First-principles data

r2SCAN+rVV10 run on RuSbP in Pmn2₁ finished: magnetic moment per atom = 0.00 Bohr magnetons per atom